Calculated properties

hexagonal ZrWAlC (P63mc, No. 186); MACE-MPA-0 (machine-learned potential) (remark: without LO-TO splitting); ω_max(Γ) 470 1/cm
half-Heusler LiAlSi, (110) biaxial strain, ε = -1%; PBEsol+D3(BJ) (remark: without LO-TO splitting); ω_max(Γ) 406 1/cm